We ran DFT (PBEsol) on monoclinic Zn₂HfO₄ in C2/m and found that its volume is 12.7 Å³ per atom.

When tetragonal AgInSe₂ (ε = -4.5% along [110], all other strain components zero) is calculated with hybrid DFT (HSE06), the computed smallest direct gap is 1.013 eV, the energy relative to the unstrained cell is 13.64 meV/atom and the uniaxial stress, positive in tension is -3.474 GPa. Experimentally, unstrained AgInSe2 (I-42d) has a band gap of 1.18 eV.

We ran PET-MAD-S 1.6 (machine-learned potential) on tetragonal CaTiPt₂Sn in I4̄m2 (using the CaTiPt₂Al cell parameters) (remark: without LO-TO splitting) and found that its top optical phonon is 273 cm⁻¹.

We ran TPSS on Ag2B2Te2SSe in C2 and found that its computed band gap is 0.75 eV.

We ran DFT (PBEsol) on tetragonal AgAuSb in P4/nmm and found that its density of states within about 0.4 eV of the Fermi level is 0.299 states/eV per atom and its highest zone-centre vibration of the computed cell is 160.2 cm⁻¹.

When hexagonal MnIn in P6/mmm is calculated with DFT (PBEsol), the density of states within about 0.2 eV of the Fermi level is 1.046 states/eV per atom, the spin polarisation near the Fermi level is -51.24 % and the largest spin moment on one atom is 2.851 μB.

When YAlCO in R-3m is calculated with DFT (PBEsol), the energy of formation is -1.70 eV per atom.

When alpha-As₂Te₃ (-1.5% [001] uniaxial strain) is calculated with rVV10, the energy relative to the unstrained cell is 0.724 meV/atom and the uniaxial stress, positive in tension is -0.508 GPa.